Simulation summary

| Compound | Space group | Case | Method | Calculated band gap [eV] |
|---|---|---|---|---|
| Al2NP | P3m1, no. 156 | (0001) in-plane biaxial strain of +0.5% | r2SCANh | 0.80 |
| IrCoNi2Si2 | P4mm | - | HSE06 | 0.00 |
| AlScN2 | Pmc21, no. 26 | - | WC | 1.64 |
| SnSr6GeNF | F-43m, no. 216 | - | HSE06 | 0.37 |